Computed values

ordered CdSiP0.5Sb0.5As [C2] / DFT-LDA / volume 24 Å³ per atom
MgAl2S4 [P-42m] / r²SCAN / highest zone-centre vibration of the computed cell 491.2 cm⁻¹
Ru3Pd3Ge2Si [Amm2] / WC / density of states within about 0.2 eV of the Fermi level 0.684 states/eV per atom
W3Pt6Co2Cu [Cmmm] / EAM (force field) / bulk modulus 198 GPa
ZrAsSe [Immm] / optB88-vdW / density of states within about 0.2 eV of the Fermi level 0.164 states/eV per atom
LaLuNSeF [C2/m] / r²SCAN / mean electronic relative permittivity 5.389 / long-wavelength refractive index (mean over directions) 2.321
ZrTiCSe [P-6m2] / LAK / formation energy -1.2 eV per atom
PdCu2 [C2/m], -1.2% uniaxial deformation along [100] / GGA-PBEsol / calculated band gap 0.0 eV
AgHg2BTe4 [I-4] / mBJ / hole mass (harmonic mean over directions) 0.140 m_e
KS [P-6m2] / HSE / calculated band gap 2.5 eV
CoNi5 [Cmmm] / r²SCAN / lattice constant a 3.489 Å / lattice constant b 10.45 Å / lattice constant c 3.475 Å / density 9.240 g/cm³ / mean distance to the nearest neighbour 2.451 Å
Heusler ScAu2Al / r²SCAN / formation energy -0.7 eV per atom